{"formula": "In2GaPAs2", "sg": "Cm", "case": "+1% biaxial strain in the (001) plane", "xc": "DFT-PBEsol", "energy relative to the unstrained structure [meV/atom]": 1.650, "⟨σ_∥⟩ (tension positive) [GPa]": 1.026}